First-principles data

gold(II) sulfate (space group C2/c) by DFT (r2SCAN) → mean atoms-in-molecules (AIM) basin volume for Au 21.4 Å³, mean atoms-in-molecules (AIM) basin volume for S 3.5 Å³, mean atoms-in-molecules (AIM) basin volume for O 15.3 Å³
BaSbO(BO3) (space group Pnma) by DFT (r2SCAN) → mean atoms-in-molecules (AIM) basin volume for Ba 24.0 Å³, mean atoms-in-molecules (AIM) basin volume for Sb 20.6 Å³, mean atoms-in-molecules (AIM) basin volume for B 1.6 Å³, mean atoms-in-molecules (AIM) basin volume for O 15.4 Å³
C14H16CuF6N8O6S2 (space group P-1) by r²SCAN+rVV10 → mean atoms-in-molecules (AIM) basin volume for Cu 9.9 Å³, mean atoms-in-molecules (AIM) basin volume for C 9.8 Å³, mean atoms-in-molecules (AIM) basin volume for O 17.1 Å³, mean atoms-in-molecules (AIM) basin volume for N 12.0 Å³, mean atoms-in-molecules (AIM) basin volume for H 5.2 Å³, mean atoms-in-molecules (AIM) basin volume for S 4.7 Å³
GdPt2AlSi (space group P4/nmm) by DFT (r2SCAN) → mean atoms-in-molecules (AIM) basin volume for Gd 16.9 Å³, mean atoms-in-molecules (AIM) basin volume for Pt 26.9 Å³, mean atoms-in-molecules (AIM) basin volume for Al 7.0 Å³, mean atoms-in-molecules (AIM) basin volume for Si 11.7 Å³
Na4CdPt3O8 (space group C2/m) by DFT (r2SCAN) → mean atoms-in-molecules (AIM) basin volume for Na 8.1 Å³, mean atoms-in-molecules (AIM) basin volume for Cd 15.8 Å³, mean atoms-in-molecules (AIM) basin volume for Pt 15.2 Å³, mean atoms-in-molecules (AIM) basin volume for O 12.7 Å³
Nd2Mo4O15 (space group P-1) by DFT (r2SCAN) → mean atoms-in-molecules (AIM) basin volume for Nd 16.3 Å³, mean atoms-in-molecules (AIM) basin volume for Mo 10.6 Å³, mean atoms-in-molecules (AIM) basin volume for O 16.6 Å³
La7YAl8O24 (space group Pm-3m) by DFT (r2SCAN) → mean atoms-in-molecules (AIM) basin volume for La 16.5 Å³, mean atoms-in-molecules (AIM) basin volume for Y 12.7 Å³, mean atoms-in-molecules (AIM) basin volume for Al 3.0 Å³, mean atoms-in-molecules (AIM) basin volume for O 11.6 Å³
Pb2SnAs2S6 (space group P-3) by r²SCAN+rVV10 → mean atoms-in-molecules (AIM) basin volume for Pb 24.7 Å³, mean atoms-in-molecules (AIM) basin volume for Sn 22.3 Å³, mean atoms-in-molecules (AIM) basin volume for As 20.4 Å³, mean atoms-in-molecules (AIM) basin volume for S 28.1 Å³
C11H11ClNO5Re (space group Pc) by r²SCAN+rVV10 → mean atoms-in-molecules (AIM) basin volume for N 12.0 Å³, mean atoms-in-molecules (AIM) basin volume for H 6.2 Å³, mean atoms-in-molecules (AIM) basin volume for Re 14.0 Å³, mean atoms-in-molecules (AIM) basin volume for C 9.8 Å³, mean atoms-in-molecules (AIM) basin volume for O 16.6 Å³, mean atoms-in-molecules (AIM) basin volume for Cl 32.4 Å³
NiAgZn2 (space group P4/mmm) by DFT (r2SCAN) → mean atoms-in-molecules (AIM) basin volume for Ni 12.6 Å³, mean atoms-in-molecules (AIM) basin volume for Ag 17.1 Å³, mean atoms-in-molecules (AIM) basin volume for Zn 12.3 Å³
TlAgHgTe2 (space group C2/m) by r²SCAN+rVV10 → mean atoms-in-molecules (AIM) basin volume for Tl 29.4 Å³, mean atoms-in-molecules (AIM) basin volume for Ag 23.7 Å³, mean atoms-in-molecules (AIM) basin volume for Hg 28.9 Å³, mean atoms-in-molecules (AIM) basin volume for Te 35.7 Å³
LaYBiO2 (space group I4mm) by DFT (r2SCAN) → mean atoms-in-molecules (AIM) basin volume for La 20.7 Å³, mean atoms-in-molecules (AIM) basin volume for Y 14.8 Å³, mean atoms-in-molecules (AIM) basin volume for Bi 46.6 Å³, mean atoms-in-molecules (AIM) basin volume for O 13.7 Å³